4Ha-TaSe2, substitutional titanium impurity at the tantalum site (Ti_{Ta}) (site 2 of 3), 1 in 16 / r2SCAN+D3(BJ) (remark: doubtful: the cells may differ in a second way, such as a distortion that only some of them made, so their differences needn't come from the stated change) / D(E) averaged from about 0.4 eV below to about 0.4 eV above E_F 0.557 states/eV per atom
B2 VRu / rVV10 (remark: doubtful: it includes the strain energy of another functional's geometry) / ΔH_f -0.20 eV atom⁻¹
AlP (space group P42/mnm), (001) surface, 3.9 Å film / HISS / ionization energy 6.75 eV
Ti3PN (space group Cmcm, #63), (110) slab, 6.0 Å film / PET-MAD-S 1.6 (machine-learned potential) / γ_surf 2.44 J m⁻²
MoO3 (space group P1), neutral Mo vacancy (site 2 of 4), 32-atom cell / DD-r2SCANH / computed gap between the highest occupied and lowest unoccupied levels 1.762 eV
yttrium scandium indium nitride (YSc6InN8) (space group C2/m, #12), neutral vacant nitrogen site (Va_{N}) (next to 5 Sc and 1 Y), 32-atom cell, from the pure elements / r²SCAN / formation enthalpy 4.09 eV
intermetallic ScPd5Ag2 (space group I4/mmm, #139), (100) slab, 8.0 Å film / r²SCAN / D(E) averaged from about 0.2 eV below to about 0.2 eV above E_F 0.466 states/eV per atom
Si3CSn2 (space group Cm), neutral Si vacancy (site 3 of 3), 36-atom cell, from the pure elements / HSE (remark: doubtful: it includes the strain energy of another functional's geometry) / formation enthalpy 3.42 eV